First-principles data

MnInCr<sub>4</sub>S<sub>8</sub> in F-43m by r2SCAN => Drude plasma frequency 2.02 eV, √⟨v_F²⟩ 2.95 ×10⁵ m/s, resistivity–mean free path product (ρλ) 36.9 ×10⁻¹⁶ Ω m², current spin polarisation P 53 %
La<sub>2</sub>SnF<sub>8</sub> in C2/m by HSE06 => calculated energy band gap 5.60 eV